Simulation summary

compound	space group	case	lab value	method	remark	result
Fe1 Mn1 Ni3 Pd3	Amm2	-	-	PET-OMat-S (machine-learned potential)	-	energy of formation -0.1 eV per atom
Ga2PAs	Cm	-1% biaxial strain in the (100) plane	-	GLLB-SC	-	hole mass (harmonic mean over directions) 0.219 m_e
ordered Hf1.5Zr0.5NbN3	P3m1	-	-	PBE	-	energy of formation -1.5 eV per atom
As1 Br1 Cd2	R3m	-	-	rVV10	doubtful: it includes the strain energy of another functional's geometry	energy of formation -0.4 eV per atom
Ba3Pb2O7	I4/mmm	-	-	PBEsol	doubtful	hole mass (harmonic mean over directions) 1.057 m_e
Co2 Si6 Zr1	Immm	-	-	PBE	-	calculated band gap 0.0 eV
galena (PbS)	Fm-3m	-	hole mass 0.1 m_e (approximate), melting point 1114 °C (cubic, approximate)	r2SCAN	-	hole mass (harmonic mean over directions) 0.150 m_e; melting point 1328 K
PtSnWSe6	P3m1	at 2 GPa	-	PBEsol	doubtful	density of states within about 0.2 eV of the Fermi level 0.200 states/eV per atom